A potassium vacancy (V_{K}) in antifluorite K2Te was studied in r2SCAN+rVV10 with HSE06 band edges (remark: further charges may be stable), where its unpaired electrons (charge 0) equals 1 and its unpaired electrons (charge -1) equals 0.00.